crystal & case & method & remark & result \\
\hline
the reaction Rh(C2H4)2(acac)* → Rh(CH3C(O)CHC(CH2)O)(C2H4)2* + H* on Rh(211) precovered with 7.9 NH per nm² & 1.78 nm² cell, acac: acetylacetonate & harmonic transition-state theory on r²SCAN+rVV10//rev-vdW-DF2 & the same calculation in rev-vdW-DF2 missed its lab check on clean surfaces' barriers; the slab's lower magnetic state isn't used; may be too fast, as any rise to the separated fragments isn't counted & 200 °C forward rate constant, log10(k/s⁻¹) -1.4; 300 °C forward rate constant, log10(k/s⁻¹) 0.9; 400 °C forward rate constant, log10(k/s⁻¹) 2.6; log10 of the reactive sticking coefficient at 300 °C, neglecting site blocking by the layer -4.1 \\
reaction MoO2(acac)2* → MoO2(acac)* + acac* on Mo(110) precovered with 9.1 CO per nm² & 1.75 nm² cell, acac: acetylacetonate & harmonic transition-state theory on rev-vdW-DF2 & this method missed its lab check on clean surfaces' barriers; DFT didn't follow the whole path; may be too fast, as any rise to the separated fragments isn't counted & 200 °C forward rate constant, log10(k/s⁻¹) -1.2; 300 °C forward rate constant, log10(k/s⁻¹) 1.4; 400 °C forward rate constant, log10(k/s⁻¹) 3.2; log10 of the reactive sticking coefficient at 300 °C, neglecting site blocking by the layer 0.0 \\
CH3CHCH2(ads) → CH3CHCH(ads) + H(ads) on the Ir(100) surface & - & harmonic transition-state theory on r²SCAN+rVV10//rev-vdW-DF2 & the same calculation in rev-vdW-DF2 missed its lab check on barriers & 200 °C forward rate constant, log10(k/s⁻¹) 11.4; 300 °C forward rate constant, log10(k/s⁻¹) 11.7; 400 °C forward rate constant, log10(k/s⁻¹) 12.0; log10 of the site-normalized backward rate constant in s⁻¹ at unit coverages, 300 °C 6.3; reactive sticking coefficient at 300 °C (log10) 0.0 \\
reaction Sc(MeCp)3* → Sc(cyclo[C(CH2)CHCHCHCH])(MeCp)2* + H* on Al/Sc-terminated Al3Sc(111) precovered with 3.4 C2H5 per nm² & in-plane cell area 2.03 nm² & harmonic transition-state theory on RPBE//rev-vdW-DF2 & the surface itself rearranges; the layer rearranges into a higher form than its reference, and a lower one may exist; may be too fast, as any rise to the separated fragments isn't counted; the reactant is unbound in this method, so this means little & 200 °C forward rate constant, log10(k/s⁻¹) -1.0; 300 °C forward rate constant, log10(k/s⁻¹) 1.3; 400 °C forward rate constant, log10(k/s⁻¹) 2.9 \\
the reaction iPr-dad* → CH3CH(CH3)NCHCH* + CH3CH(CH3)N* on Al-terminated NiAl(100) & iPr-dad: 1,4-diisopropyl-1,4-diazabutadiene & harmonic transition-state theory on RPBE//rev-vdW-DF2 & - & 200 °C forward rate constant, log10(k/s⁻¹) 7.2; 300 °C forward rate constant, log10(k/s⁻¹) 8.3; 400 °C forward rate constant, log10(k/s⁻¹) 9.1; log10 of the site-normalized backward rate constant in s⁻¹ at unit coverages, 300 °C -3.0; reactive sticking coefficient at 300 °C (log10) 0.0 \\
reaction AlH(CH3)2* → AlH(CH3)* + CH3* on the Al/Co termination of CoAl(110) precovered by CH3 at 6.6 per nm² & in-plane cell area 0.91 nm² & harmonic transition-state theory on rev-vdW-DF2 & this method missed its lab check on clean surfaces' barriers; the layer rearranges into a higher form than its reference, and a lower one may exist; the saddle has no imaginary mode on a rigid slab & 200 °C forward rate constant, log10(k/s⁻¹) -0.4; 300 °C forward rate constant, log10(k/s⁻¹) 1.8; 400 °C forward rate constant, log10(k/s⁻¹) 3.3; log10 of the site-normalized backward rate constant in s⁻¹ at unit coverages, 300 °C 3.7 \\
the reaction RhCl3* → RhCl2* + Cl* on Si-terminated MnP-type RhSi(011) (axes b < a < c) precovered with 7.6 Cl per nm² & 1.58 nm² cell & harmonic transition-state theory on rev-vdW-DF2 & this method missed its lab check on clean surfaces' barriers; the layer rearranges into a higher form than its reference, and a lower one may exist; an adsorbed state may be short-lived; may be too fast, as any rise to the separated fragments isn't counted & 200 °C forward rate constant, log10(k/s⁻¹) 10.6; 300 °C forward rate constant, log10(k/s⁻¹) 11.0; 400 °C forward rate constant, log10(k/s⁻¹) 11.3 \\
Langmuir–Hinshelwood step H2* + F* → HF* + H* on Si-terminated Mo5Si3(110) & - & harmonic transition-state theory on r²SCAN+rVV10//rev-vdW-DF2 & the same calculation in rev-vdW-DF2 missed its lab check on barriers; DFT didn't follow the whole path & log₁₀(k_1/s⁻¹), forward step, per site with θ = 1 for each adsorbed reactant, T = 200 °C 0.6; log₁₀(k_1/s⁻¹), forward step, per site with θ = 1 for each adsorbed reactant, T = 300 °C 2.3; log₁₀(k_1/s⁻¹), forward step, per site with θ = 1 for each adsorbed reactant, T = 400 °C 3.5; log10 of the site-normalized backward rate constant in s⁻¹ at unit coverages, 300 °C 8.7 \\
reaction Ni(EtCp)* → Ni* + (EtCp)* on Ni/Si-terminated NiSi(010) (axes b < a < c) & - & harmonic transition-state theory on r²SCAN+rVV10//rev-vdW-DF2 & the same calculation in rev-vdW-DF2 missed its lab check on barriers & 200 °C forward rate constant, log10(k/s⁻¹) 3.3; 300 °C forward rate constant, log10(k/s⁻¹) 5.0; 400 °C forward rate constant, log10(k/s⁻¹) 6.2; log10 of the site-normalized backward rate constant in s⁻¹ at unit coverages, 300 °C 2.7 \\
surface reaction CCHCO_ads → CHC_ads + CO_ads over Pt(111) & - & harmonic transition-state theory on optB88-vdW//rev-vdW-DF2 & the same calculation in rev-vdW-DF2 missed its lab check on barriers & 200 °C forward rate constant, log10(k/s⁻¹) 5.3; 300 °C forward rate constant, log10(k/s⁻¹) 6.9; 400 °C forward rate constant, log10(k/s⁻¹) 7.9; log10 of the site-normalized backward rate constant in s⁻¹ at unit coverages, 300 °C 6.0 \\
loss of one H atom from adsorbed CH3CH(CH3)OH to the Ru(0001) surface, leaving CH3CH(CH3)O* and H*, at a CH2CHCH2 precoverage of 2.9 per nm² & in-plane cell area 1.02 nm² & harmonic transition-state theory on RPBE//rev-vdW-DF2 & may be too fast, as any rise to the separated fragments isn't counted; the reactant is unbound in this method, so this means little & 200 °C forward rate constant, log10(k/s⁻¹) 7.6; 300 °C forward rate constant, log10(k/s⁻¹) 8.5; 400 °C forward rate constant, log10(k/s⁻¹) 9.2 \\
SiBr3CH3(ads) → SiBr2CH3(ads) + Br(ads) on clean Si-terminated ZrSi2(021), axes c < a < b & - & harmonic transition-state theory on rev-vdW-DF2 & this method missed its lab check on barriers; the saddle is mainly another motion than the bond's breaking & 200 °C forward rate constant, log10(k/s⁻¹) 10.4; 300 °C forward rate constant, log10(k/s⁻¹) 10.7; 400 °C forward rate constant, log10(k/s⁻¹) 10.9; log10 of the site-normalized backward rate constant in s⁻¹ at unit coverages, 300 °C -4.3; reactive sticking coefficient at 300 °C (log10) -2.1 \\
reaction SiH3N(CH3)2* → N(CH3)2* + SiH3* on Co/Si-terminated CoSi(100) precovered with 1.9 (Cp) per nm² & in-plane cell area 1.56 nm² & harmonic transition-state theory on RPBE//rev-vdW-DF2 & it may split as it lands; may be too fast, as any rise to the separated fragments isn't counted & 200 °C forward rate constant, log10(k/s⁻¹) 2.4; 300 °C forward rate constant, log10(k/s⁻¹) 4.3; 400 °C forward rate constant, log10(k/s⁻¹) 5.7 \\
SiH3N(CH3)2* → SiH2N(CH3)2* + H* step on Si-terminated t-WSi2(112) at a CH3 precoverage of 4.8 nm⁻² & in-plane cell area 1.24 nm² & harmonic transition-state theory on optB88-vdW//rev-vdW-DF2 & the same calculation in rev-vdW-DF2 missed its lab check on clean surfaces' barriers; the surface itself rearranges; may be too fast, as any rise to the separated fragments isn't counted & 200 °C forward rate constant, log10(k/s⁻¹) -4.3; 300 °C forward rate constant, log10(k/s⁻¹) -1.7; 400 °C forward rate constant, log10(k/s⁻¹) 0.1; log10 of the reactive sticking coefficient at 300 °C, neglecting site blocking by the layer -14.8 \\
the reaction Ti(N(CH3)2)3(Cp)* → Ti(cyclo[CCHCHCHCH])(N(CH3)2)3* + H* on Si-terminated C54-TiSi2(111) precovered with 2.8 (Cp) per nm² & 1.82 nm² cell & harmonic transition-state theory on rev-vdW-DF2 & this method missed its lab check on clean surfaces' barriers; may be too fast, as any rise to the separated fragments isn't counted & 200 °C forward rate constant, log10(k/s⁻¹) -7.1; 300 °C forward rate constant, log10(k/s⁻¹) -4.1; 400 °C forward rate constant, log10(k/s⁻¹) -2.0; log10 of the reactive sticking coefficient at 300 °C, neglecting site blocking by the layer -16.6 \\
reaction Si2H6* → 2 SiH3* on Ru/Si-terminated CsCl-type RuSi(110) precovered with 7.2 Cl per nm² & in-plane cell area 0.97 nm² & harmonic transition-state theory on r²SCAN+rVV10//rev-vdW-DF2 & the same calculation in rev-vdW-DF2 missed its lab check on clean surfaces' barriers; the surface itself rearranges; the layer rearranges into a higher form than its reference, and a lower one may exist & 200 °C forward rate constant, log10(k/s⁻¹) 5.1; 300 °C forward rate constant, log10(k/s⁻¹) 6.4; 400 °C forward rate constant, log10(k/s⁻¹) 7.3; log10 of the site-normalized backward rate constant in s⁻¹ at unit coverages, 300 °C 6.8 \\
HCN* → CN* + H* on D0₂₃-ZrAl3(110), Al-terminated & - & harmonic transition-state theory on optB88-vdW//rev-vdW-DF2 & the same calculation in rev-vdW-DF2 missed its lab check on barriers & 200 °C forward rate constant, log10(k/s⁻¹) 3.4; 300 °C forward rate constant, log10(k/s⁻¹) 5.1; 400 °C forward rate constant, log10(k/s⁻¹) 6.4; log10 of the site-normalized backward rate constant in s⁻¹ at unit coverages, 300 °C 5.8; reactive sticking coefficient at 300 °C (log10) 0.0 \\
the reaction MoO2Br2* → MoO2Br* + Br* on Mo/Si-terminated tetragonal MoSi2(110) & - & harmonic transition-state theory on optB88-vdW//rev-vdW-DF2 & the same calculation in rev-vdW-DF2 missed its lab check on barriers; it probably has a faster way to split & 200 °C forward rate constant, log10(k/s⁻¹) 10.9; 300 °C forward rate constant, log10(k/s⁻¹) 11.3; 400 °C forward rate constant, log10(k/s⁻¹) 11.5; log10 of the site-normalized backward rate constant in s⁻¹ at unit coverages, 300 °C 10.6; reactive sticking coefficient at 300 °C (log10) 0.0 \\
reaction Hf(NH)F4* + H* → Hf(NH)F3* + HF* on the Hf/N-terminated HfN(100) surface & - & harmonic transition-state theory on rev-vdW-DF2 & this method missed its lab check on barriers; freeing the products takes more than this barrier; only an estimate, as no saddle converged; a reactant or product has no intact minimum & log₁₀(k_1/s⁻¹), forward step, per site with θ = 1 for each adsorbed reactant, T = 200 °C -18.8; log₁₀(k_1/s⁻¹), forward step, per site with θ = 1 for each adsorbed reactant, T = 300 °C -13.2; log₁₀(k_1/s⁻¹), forward step, per site with θ = 1 for each adsorbed reactant, T = 400 °C -9.2 \\
the reaction AlH(CH3)2* → AlH(CH3)* + CH3* on Al-terminated Ni2Al3(10-11) & - & harmonic transition-state theory on r²SCAN+rVV10//rev-vdW-DF2 & the same calculation in rev-vdW-DF2 missed its lab check on barriers & 200 °C forward rate constant, log10(k/s⁻¹) 11.1; 300 °C forward rate constant, log10(k/s⁻¹) 11.2; 400 °C forward rate constant, log10(k/s⁻¹) 11.3; log10 of the site-normalized backward rate constant in s⁻¹ at unit coverages, 300 °C 6.2; reactive sticking coefficient at 300 °C (log10) 0.0 \\
reaction [CH3][N]1[SiH]2[N]([CH3])[C]12[CH3]* → cyclo[C(CH3)(NCH3)N(CH3)SiH]* on Co(0001) & - & harmonic transition-state theory on optB88-vdW//rev-vdW-DF2 & the same calculation in rev-vdW-DF2 missed its lab check on barriers; the path may rise further; it probably has a faster way to split; only an estimate, as no saddle converged; further bonds break past the saddle & 200 °C forward rate constant, log10(k/s⁻¹) -1.4; 300 °C forward rate constant, log10(k/s⁻¹) 0.5; 400 °C forward rate constant, log10(k/s⁻¹) 1.7; base-10 logarithm of the reverse reaction rate constant in s⁻¹ at 300 °C 11.2; reactive sticking coefficient at 300 °C (log10) 0.0 \\
decomposition of adsorbed SiClI to adsorbed SiCl and adsorbed I on silicon-terminated HfSi(210) (indexed with b < c < a) & - & harmonic transition-state theory on r²SCAN+rVV10//rev-vdW-DF2 & the same calculation in rev-vdW-DF2 missed its lab check on barriers & 200 °C forward rate constant, log10(k/s⁻¹) 10.7; 300 °C forward rate constant, log10(k/s⁻¹) 11.1; 400 °C forward rate constant, log10(k/s⁻¹) 11.3; log10 of the site-normalized backward rate constant in s⁻¹ at unit coverages, 300 °C 9.9 \\
the reaction Co(acac)* → Co(CH3C(O)CC(CH3)O)* + H* on Co/Si-terminated CoSi2(110) & acac: acetylacetonate & harmonic transition-state theory on RPBE//rev-vdW-DF2 & the surface itself rearranges; DFT didn't follow the whole path & 200 °C forward rate constant, log10(k/s⁻¹) 8.0; 300 °C forward rate constant, log10(k/s⁻¹) 8.9; 400 °C forward rate constant, log10(k/s⁻¹) 9.6; log10 of the site-normalized backward rate constant in s⁻¹ at unit coverages, 300 °C 6.2 \\
the reaction Ti(C6H6)* → Ti(cyclo[CCHCHCHCHCH])* + H* on Si/Ti-terminated Ti5Si3(0001) & - & harmonic transition-state theory on RPBE//rev-vdW-DF2 & the program warned about an electronic state & 200 °C forward rate constant, log10(k/s⁻¹) 8.2; 300 °C forward rate constant, log10(k/s⁻¹) 9.1; 400 °C forward rate constant, log10(k/s⁻¹) 9.8; log10 of the site-normalized backward rate constant in s⁻¹ at unit coverages, 300 °C 5.0 \\
elementary step Al(C2H5)3* ⟶ Al(C2H5)2* + C2H5* on Al3Ta(110) (Al termination) precovered with 7.2 CH3/nm² & in-plane cell area 1.4 nm² & harmonic transition-state theory on rev-vdW-DF2 & this method missed its lab check on clean surfaces' barriers; it may split as it lands; the layer has a lower arrangement that the search missed; only an estimate, as no saddle converged; may be too fast, as any rise to the separated fragments isn't counted & 200 °C forward rate constant, log10(k/s⁻¹) -7.9; 300 °C forward rate constant, log10(k/s⁻¹) -4.7; 400 °C forward rate constant, log10(k/s⁻¹) -2.5 \\
the reaction Ni(CH2CHCH2)2* → Ni(CH2CHCH2)(CH2CHCH)* + H* on Ni-terminated δ-Ni2Si(100) (axes b < a < c) precovered with 4.8 I per nm² & 1.05 nm² cell & harmonic transition-state theory on rev-vdW-DF2 & this method missed its lab check on clean surfaces' barriers; close to its periodic image, so may depend on the cell's size; may be too fast, as any rise to the separated fragments isn't counted & 200 °C forward rate constant, log10(k/s⁻¹) 3.9; 300 °C forward rate constant, log10(k/s⁻¹) 5.4; 400 °C forward rate constant, log10(k/s⁻¹) 6.4 \\
reaction Cu(hfac)(cod)* → Cu(CF3C(O)CC(CF3)O)(cod)* + H* on Al-terminated θ-CuAl2(001) precovered with 21.9 Cu per nm² & 1.83 nm² cell, cod: 1,5-cyclooctadiene, hfac: hexafluoroacetylacetonate & harmonic transition-state theory on rev-vdW-DF2 & this method missed its lab check on clean surfaces' barriers; the surface itself rearranges; the layer rearranges into a lower form than its reference; an adsorbed state may be short-lived; it may split as it lands; the barrier may be far too high, as the path may not begin at the reactant's lowest pose; counts from the reactant's rearranged layer; the top may be too high, as its layer is in a higher form than the reactant's; the layer is metastable; may be too fast, as any rise to the separated fragments isn't counted & 200 °C forward rate constant, log10(k/s⁻¹) -1.4; 300 °C forward rate constant, log10(k/s⁻¹) 0.9; 400 °C forward rate constant, log10(k/s⁻¹) 2.6 \\
formation of Al(CH3)2* and H* from AlH(CH3)2* on the Al/Ir-terminated IrAl(110) slab with PF3 preadsorbed at a surface density of 2.9 nm⁻² & in-plane cell area 1.02 nm² & harmonic transition-state theory on r²SCAN+rVV10//rev-vdW-DF2 & the same calculation in rev-vdW-DF2 missed its lab check on clean surfaces' barriers; a bond is so stretched that an adsorbate may be little more than its pieces; no saddle, as the path falls straight to the products & 200 °C forward rate constant, log10(k/s⁻¹) 11.2; 300 °C forward rate constant, log10(k/s⁻¹) 11.4; 400 °C forward rate constant, log10(k/s⁻¹) 11.6; log10 of the site-normalized backward rate constant in s⁻¹ at unit coverages, 300 °C 9.2 \\
cleavage of SiH3Cl* into SiH2Cl* + H* on a Mo3Si(110) slab terminated by Si and pre-covered by 3.7 PF3 per nm² & in-plane cell area 1.35 nm² & harmonic transition-state theory on r²SCAN+rVV10//rev-vdW-DF2 & the same calculation in rev-vdW-DF2 missed its lab check on clean surfaces' barriers; the layer rearranges into a higher form than its reference, and a lower one may exist & 200 °C forward rate constant, log10(k/s⁻¹) 10.9; 300 °C forward rate constant, log10(k/s⁻¹) 11.3; 400 °C forward rate constant, log10(k/s⁻¹) 11.7; log10 of the site-normalized backward rate constant in s⁻¹ at unit coverages, 300 °C 9.8; log10 of the reactive sticking coefficient at 300 °C, neglecting site blocking by the layer 0.0 \\
the reaction AlH(CH3)2I* + Cu* → AlH(CH3)I* + Cu(CH3)* on Al/Cu-terminated η2-CuAl(001) (axes b < c < a) & - & harmonic transition-state theory on RPBE//rev-vdW-DF2 & - & log₁₀(k_1/s⁻¹), forward step, per site with θ = 1 for each adsorbed reactant, T = 200 °C 4.1; log₁₀(k_1/s⁻¹), forward step, per site with θ = 1 for each adsorbed reactant, T = 300 °C 5.4; log₁₀(k_1/s⁻¹), forward step, per site with θ = 1 for each adsorbed reactant, T = 400 °C 6.4; log10 of the site-normalized backward rate constant in s⁻¹ at unit coverages, 300 °C 2.6 \\
elementary step Al(CH3)Cl2* → Al(CH3)Cl* + Cl* at the Al/Ru-terminated (110) surface of RuAl & - & harmonic transition-state theory on RPBE//rev-vdW-DF2 & - & 200 °C forward rate constant, log10(k/s⁻¹) 10.2; 300 °C forward rate constant, log10(k/s⁻¹) 10.6; 400 °C forward rate constant, log10(k/s⁻¹) 10.9; log10 of the site-normalized backward rate constant in s⁻¹ at unit coverages, 300 °C 10.3; reactive sticking coefficient at 300 °C (log10) 0.0 \\
Ni(acac)2(ads) + O(ads) → Ni(acac)(ads) + CH3C(O)2CHC(CH3)O(ads) on Ni(111) & acac: acetylacetonate & harmonic transition-state theory on rev-vdW-DF2 & this method missed its lab check on barriers & log₁₀(k_1/s⁻¹), forward step, per site with θ = 1 for each adsorbed reactant, T = 200 °C -5.3; log₁₀(k_1/s⁻¹), forward step, per site with θ = 1 for each adsorbed reactant, T = 300 °C -1.9; log₁₀(k_1/s⁻¹), forward step, per site with θ = 1 for each adsorbed reactant, T = 400 °C 0.5; log10 of the site-normalized backward rate constant in s⁻¹ at unit coverages, 300 °C 8.7 \\